Relaxed structures from a DFT study of the gas-phase protolysis ReCl5 + H2O2 → Re(OOH)Cl4 + HCl

They can include metastable forms and fragments. Learned potentials proposed many of the starting structures.

A free molecule (4 Cl, 1 H, 2 O and 1 Re atoms, triplet), relaxed in ωB97X-D3(BJ):
8
pbc="F F F"
Re -0.028 -0.534 0.43
Cl 1.094 -0.638 2.405
Cl 1.03 -2.318 -0.343
Cl -1.982 -0.721 1.451
Cl -1.152 -0.356 -1.615
O 0.682 1.121 0.145
O 0.486 1.978 -0.949
H -0.129 1.467 -1.526

A free molecule (4 Cl, 1 H, 2 O and 1 Re atoms, singlet), relaxed in ωB97X-D3(BJ):
8
pbc="F F F"
Re 0.073 0.131 0.67
Cl -0.335 -1.645 1.93
Cl 1.498 -1.177 -0.642
Cl 1.771 1.488 1.088
Cl -1.336 1.411 1.904
O -0.954 0.426 -0.802
O -0.771 -0.05 -2.111
H 0.054 -0.585 -2.039

The reactants' complex (5 Cl, 2 H, 2 O and 1 Re atoms, triplet), relaxed in ωB97X-D3(BJ):
10
pbc="F F F"
Re 0.759 0.598 -0.016
Cl 0.656 1.81 1.915
Cl 1.555 -1.176 1.164
Cl 2.617 1.542 -0.677
Cl 0.651 -0.795 -1.894
Cl -0.825 1.877 -0.926
O -1.139 -0.467 0.658
H -0.892 -1.242 1.196
O -2.002 -1.004 -0.334
H -1.379 -1.143 -1.086
